Computed values

Within HSE06, Mg2CdZnSeS3 (space group Cm) (remark: doubtful: it includes the strain energy of another functional's geometry) is found to have a mixing energy relative to Mg₂CdZnSe₄ and Mg₂CdZnS₄ in the I4̄2m structure of 4.158 meV atom⁻¹.
Within HSE06, trigonal MgZn₂P₂ (space group P3̄m1) is found to have a CBM effective mass of 0.22 m_e.